First-principles data

Mn2GeCl6 in C2/m, no. 12 (90° magnetic spiral) was studied in LDA, where its largest spin moment on one atom equals 4.354 μB and its energy relative to the parallel start equals -28.14 meV per Mn atom. Within r2SCAN, Sn6SiGe3 in Imm2 (at 0.5 GPa) is found to have a lattice constant a of 4.342 Å, a lattice constant b of 4.369 Å, a lattice constant c of 31.05 Å, a density of 5.403 g/cm³, a mean distance to the nearest neighbour of 2.627 Å and a shortest distance from Si to its first shell of neighbours of 2.516 Å. Within LDA (VWN), Ta2MnSe4 in C2/m (spins up-up-down) is found to have a density of states within about 0.4 eV of the Fermi level of 0.470 states/eV per atom, a spin polarisation near the Fermi level of -2.28 %, a largest spin moment on one atom of 3.816 μB and an energy relative to the parallel start of -48.65 meV per Mn atom. Within PBEsol+DMFT, PdInF6 in P-1, no. 2 (uniaxial ε_[100] = +2.4%, ε⊥ = 0) is found to have a largest lasting moment of a d shell in the paramagnet of 0.892 μB and a largest instantaneous moment of a d shell of 1.152 μB.